Ca3PtN in Pnma; r2SCAN meta-GGA; reflectance at a wavelength of 450 nm: 39 %; reflectance at a wavelength of 550 nm: 23 %; reflectance at a wavelength of 633 nm: 27 %; reflectance at a wavelength of 650 nm: 28 %
Y2FeZn in P4/mmm; r2SCAN meta-GGA; reflectance at a wavelength of 450 nm: 41 %; reflectance at a wavelength of 550 nm: 37 %; reflectance at a wavelength of 633 nm: 41 %; reflectance at a wavelength of 650 nm: 42 %
Mo5SiP2 in Immm; r2SCAN meta-GGA; reflectance at a wavelength of 450 nm: 52 %; reflectance at a wavelength of 550 nm: 49 %; reflectance at a wavelength of 633 nm: 51 %; reflectance at a wavelength of 650 nm: 52 %
Y2MgIr4Ga3 in P-4m2; r2SCAN meta-GGA; reflectance at a wavelength of 450 nm: 54 %; reflectance at a wavelength of 550 nm: 54 %; reflectance at a wavelength of 633 nm: 54 %; reflectance at a wavelength of 650 nm: 53 %
MoN in Pm-3m; r2SCAN meta-GGA; reflectance at a wavelength of 450 nm: 56 %; reflectance at a wavelength of 550 nm: 49 %; reflectance at a wavelength of 633 nm: 59 %; reflectance at a wavelength of 650 nm: 61 %
MgTiZn2 in Fm-3m; r2SCAN meta-GGA; reflectance at a wavelength of 450 nm: 45 %; reflectance at a wavelength of 550 nm: 50 %; reflectance at a wavelength of 633 nm: 49 %; reflectance at a wavelength of 650 nm: 49 %
Mg3Ru2CuSn3 in P-62m; r2SCAN meta-GGA; reflectance at a wavelength of 450 nm: 45 %; reflectance at a wavelength of 550 nm: 43 %; reflectance at a wavelength of 633 nm: 46 %; reflectance at a wavelength of 650 nm: 47 %
UCo2Si2 in I4/mmm; r2SCAN meta-GGA; reflectance at a wavelength of 450 nm: 47 %; reflectance at a wavelength of 550 nm: 51 %; reflectance at a wavelength of 633 nm: 49 %; reflectance at a wavelength of 650 nm: 50 %
AgAu4Bi in P6/mmm; r2SCAN meta-GGA; reflectance at a wavelength of 450 nm: 53 %; reflectance at a wavelength of 550 nm: 53 %; reflectance at a wavelength of 633 nm: 63 %; reflectance at a wavelength of 650 nm: 66 %
La2ScSi2 in P4/mbm; r2SCAN meta-GGA; reflectance at a wavelength of 450 nm: 44 %; reflectance at a wavelength of 550 nm: 51 %; reflectance at a wavelength of 633 nm: 51 %; reflectance at a wavelength of 650 nm: 50 %
Nb7Pt in R-3m; r2SCAN meta-GGA; reflectance at a wavelength of 450 nm: 58 %; reflectance at a wavelength of 550 nm: 65 %; reflectance at a wavelength of 633 nm: 68 %; reflectance at a wavelength of 650 nm: 68 %
HfNiPdAl in P6_3mc; r2SCAN meta-GGA; reflectance at a wavelength of 450 nm: 46 %; reflectance at a wavelength of 550 nm: 40 %; reflectance at a wavelength of 633 nm: 37 %; reflectance at a wavelength of 650 nm: 39 %
NiCu3 in I4/mmm; r2SCAN meta-GGA; reflectance at a wavelength of 450 nm: 59 %; reflectance at a wavelength of 550 nm: 64 %; reflectance at a wavelength of 633 nm: 65 %; reflectance at a wavelength of 650 nm: 65 %
Mg4IrGa in I4/mcm; r2SCAN meta-GGA; reflectance at a wavelength of 450 nm: 50 %; reflectance at a wavelength of 550 nm: 67 %; reflectance at a wavelength of 633 nm: 69 %; reflectance at a wavelength of 650 nm: 68 %
SmNiB4 in I4/mmm; r2SCAN meta-GGA; reflectance at a wavelength of 450 nm: 41 %; reflectance at a wavelength of 550 nm: 47 %; reflectance at a wavelength of 633 nm: 48 %; reflectance at a wavelength of 650 nm: 49 %
La8Sb4AsTe3 in R-3m; r2SCAN+rVV10; reflectance at a wavelength of 450 nm: 33 %; reflectance at a wavelength of 550 nm: 34 %; reflectance at a wavelength of 633 nm: 31 %; reflectance at a wavelength of 650 nm: 30 %
Y2Rh4Ga3 in Cmce; r2SCAN meta-GGA; reflectance at a wavelength of 450 nm: 53 %; reflectance at a wavelength of 550 nm: 55 %; reflectance at a wavelength of 633 nm: 58 %; reflectance at a wavelength of 650 nm: 58 %
YMg2Ga9 in P4/mmm; r2SCAN meta-GGA; reflectance at a wavelength of 450 nm: 81 %; reflectance at a wavelength of 550 nm: 83 %; reflectance at a wavelength of 633 nm: 83 %; reflectance at a wavelength of 650 nm: 83 %
SrPd4P2 in P4_2/mnm; r2SCAN meta-GGA; reflectance at a wavelength of 450 nm: 45 %; reflectance at a wavelength of 550 nm: 48 %; reflectance at a wavelength of 633 nm: 55 %; reflectance at a wavelength of 650 nm: 57 %
Rh2ZnAl in Pmma; r2SCAN meta-GGA; reflectance at a wavelength of 450 nm: 50 %; reflectance at a wavelength of 550 nm: 50 %; reflectance at a wavelength of 633 nm: 51 %; reflectance at a wavelength of 650 nm: 52 %
SrInBi in Pnma; r2SCAN+rVV10; reflectance at a wavelength of 450 nm: 50 %; reflectance at a wavelength of 550 nm: 50 %; reflectance at a wavelength of 633 nm: 46 %; reflectance at a wavelength of 650 nm: 45 %
CaRu2Si2 in I4/mmm; r2SCAN meta-GGA; reflectance at a wavelength of 450 nm: 40 %; reflectance at a wavelength of 550 nm: 49 %; reflectance at a wavelength of 633 nm: 48 %; reflectance at a wavelength of 650 nm: 49 %
Rh4Pt5Cu in P4/mmm; r2SCAN meta-GGA; reflectance at a wavelength of 450 nm: 72 %; reflectance at a wavelength of 550 nm: 76 %; reflectance at a wavelength of 633 nm: 78 %; reflectance at a wavelength of 650 nm: 78 %
Sc5PdPt2 in Pbam; r2SCAN meta-GGA; reflectance at a wavelength of 450 nm: 35 %; reflectance at a wavelength of 550 nm: 47 %; reflectance at a wavelength of 633 nm: 52 %; reflectance at a wavelength of 650 nm: 53 %